DFT results

Formula  Method  Result
hexagonal Mg(0001)/antifluorite K2Te(111) interface  r2SCAN+rVV10  shortest distance across 2.90 Å; interface dipole 1.37 eV
Fm-3m Al(111) on Pnma BaBr2(100), fit 2  r2SCAN+rVV10  shortest distance across 2.80 Å; interface dipole -0.104 eV
TiO2(110) (P4_2/mnm)/cubic FeSi(110) interface, lattice match 2  r2SCAN+rVV10  shortest distance across 1.63 Å
hexagonal NiAs(10-10)/hexagonal AlN(11-20) interface  r2SCAN+rVV10  shortest distance across 1.95 Å; interface dipole 1.32 eV
α-Pt2Si(100)/cubic CaS(100) interface  r2SCAN+rVV10  shortest distance across 2.48 Å; interface dipole 2.21 eV
orthorhombic TiSi(210)/hexagonal ZnO(10-10) interface  r2SCAN+rVV10  shortest distance across 1.77 Å; interface dipole -0.0500 eV
MAX-phase V2GaC(0001)/hexagonal Si3N4(10-10) interface  r2SCAN+rVV10  shortest distance across 2.03 Å; interface dipole -0.541 eV
rutile RuO2(100)/monoclinic HgCdO2(11-1) interface  r2SCAN+rVV10  shortest distance across 1.95 Å; interface dipole 1.00 eV
fcc Cu(100)/cubic ZrOS(100) interface  r2SCAN+rVV10  shortest distance across 2.03 Å; interface dipole 0.188 eV
hexagonal Hf(0001)/tetragonal BaSrTi2O6(100) [perovskite (110)] interface  r2SCAN+rVV10  shortest distance across 2.09 Å; interface dipole 0.845 eV
trigonal Ta2C(0001)/trigonal MgO2H2(0001) interface, lattice match 2  r2SCAN+rVV10  shortest distance across 2.08 Å; interface dipole 3.40 eV
tetragonal TaO2(100)/SnSe(100) (Pnma) interface  r2SCAN+rVV10  shortest distance across 2.34 Å; interface dipole 1.21 eV